{"compound": "KRb2TeH", "space_group": "P4/mmm, #123", "system": "substitutional Bi impurity at the Te site (Bi_{Te}), 1 in 8", "method": "HSE", "cell parameter a [Å]": 5.633, "lattice parameter c [Å]": 5.443, "⟨d⟩ from the doped site to its 12 NNs [Å]": 3.981, "volumetric strain based on volume per atom [%]": 1.208}